amorphous InGaZnO4 of low density (5.24 g/cm³), O atom (bonded to 2 Ga and 1 Zn; 2.69 Å from the defect) at an O vacancy holding one H (charge -1; as H on metal; the missing O was bonded to 1 In, 2 Ga and 1 Zn; nearest metals Zn at 1.6 Å, In at 2.0 Å, Ga at 2.3 Å, In at 3.2 Å and Ga at 3.4 Å) by r²SCAN (remark: such values missed their lab check; a learned potential made the glass; it may ionize in a larger cell; metals trap two of the electrons, and in HSE06 such forms are almost never as stable as charge +1) => C_Q(¹⁷O) 4.65 MHz, EFG asymmetry parameter η 0.39
amorphous Ga-Zn oxide (Ga:Zn = 1:5), O atom (bonded to 2 Ga and 1 Zn at 1.83 to 2.13 Å), defect-free, quenched sample 1 by r2SCAN with semicore states (remark: such values missed their lab check; a learned potential made the glass; the sign means little, as η is near 1) => C_Q(¹⁷O) -5.39 MHz
amorphous mixed oxide of indium, gallium and zinc in the atomic proportions 1:3:2, O atom (bonded to 2 Ga and 1 Zn at 1.80 to 2.10 Å), melt-quench model no. 4, without defects by LAK on r2SCAN geometries (remark: such values missed their lab check; a learned potential made the glass) => C_Q(¹⁷O) 5.07 MHz
amorphous mixed oxide of indium, gallium and zinc in the atomic proportions 2:2:1, O atom (bonded to 1 In, 2 Ga and 1 Zn at 1.94 to 2.36 Å), melt-quench model no. 4, without defects by LAK on r2SCAN geometries (remark: such values missed their lab check; a learned potential made the glass) => C_Q(¹⁷O) 3.57 MHz
amorphous mixed oxide of indium, gallium and zinc in the atomic proportions 2:1:1, O atom (bonded to 2 In and 1 Ga at 1.85 to 2.24 Å), melt-quench model no. 6, without defects by HSE06 on r2SCAN geometries (remark: such values missed their lab check; a learned potential made the glass) => C_Q(¹⁷O) 3.98 MHz
amorphous ternary oxide containing indium and gallium in a mole ratio of 1 to 2, O atom (bonded to 2 In and 1 Ga; 3.59 Å from the defect) at an O vacancy (charge 0; the missing O was bonded to 1 In and 2 Ga; nearest metals Ga at 1.6 Å, Ga at 1.7 Å, In at 2.2 Å, In at 3.3 Å and Ga at 3.5 Å) by LAK on r2SCAN geometries (remark: such values missed their lab check; a learned potential made the glass) => C_Q(¹⁷O) 4.56 MHz
amorphous mixed oxide of indium, gallium and zinc in the atomic proportions 5:1:6, O atom (bonded to 1 Ga and 3 Zn; 3.40 Å from the defect) at interstitial H (charge -1; as H on metal; nearest metals Zn at 1.6 Å, In at 2.0 Å, Zn at 3.0 Å, Ga at 3.1 Å and Zn at 3.2 Å) by HSE06 on r2SCAN geometries (remark: such values missed their lab check; a learned potential made the glass; usually not the lowest form at this charge) => C_Q(¹⁷O) 4.20 MHz
amorphous mixed oxide of indium, gallium and zinc in the atomic proportions 1:1:2, O atom (bonded to 1 In and 2 Zn; 2.88 Å from the defect) at interstitial H (charge -1; as H on metal; nearest metals Zn at 1.7 Å, In at 2.0 Å, Zn at 2.5 Å, Ga at 3.1 Å and Zn at 3.1 Å) by r²SCAN (remark: such values missed their lab check; a learned potential made the glass; usually not the lowest form at this charge; the sign means little, as η is near 1) => C_Q(¹⁷O) 4.32 MHz, EFG asymmetry parameter η 0.99
amorphous mixed oxide of indium, gallium and zinc in the atomic proportions 1:4:1, O atom (bonded to 3 Ga; 2.98 Å from the defect) at an O vacancy (charge +2; the missing O was bonded to 3 Ga; nearest metals Ga at 1.8 Å, Ga at 2.1 Å, Ga at 2.3 Å, In at 2.8 Å and Ga at 3.3 Å) by LAK on r2SCAN geometries (remark: such values missed their lab check; a learned potential made the glass; includes a lasting rearrangement of the glass) => C_Q(¹⁷O) 5.67 MHz
amorphous In-Zn oxide (In:Zn = 1:3), O atom (bonded to 1 In and 3 Zn; 3.06 Å from the defect) at an O vacancy (charge 0; the missing O was bonded to 3 In and 1 Zn; nearest metals In at 2.0 Å, In at 2.0 Å, In at 2.7 Å, Zn at 2.7 Å and Zn at 2.9 Å) by LAK on r2SCAN geometries (remark: such values missed their lab check; a learned potential made the glass; it may ionize in a larger cell; the sign means little, as η is near 1) => C_Q(¹⁷O) -3.05 MHz